DFT results

[transition-state theory on ωB97M-V//r²SCAN+rVV10] NH₂/NH-terminated amorphous Si₃N₄ (4.3 NH₂/nm², 4.3 NH/nm²), 1-hexyne adsorbed, 1.16 nm² surface unit cell (remark: not checked against measurements; one patch of a glass that a learned potential made; the slab has a lower form): Arrhenius activation energy of molecular desorption (250 °C) = 0.73 eV, log10 of the rate constant of molecular desorption in s⁻¹ (150 °C) = 8.5, log10 of the rate constant of molecular desorption in s⁻¹ (250 °C) = 10.2, log10 of the rate constant of molecular desorption in s⁻¹ (350 °C) = 11.3, log10 of the rate constant of molecular desorption in s⁻¹ (450 °C) = 12.1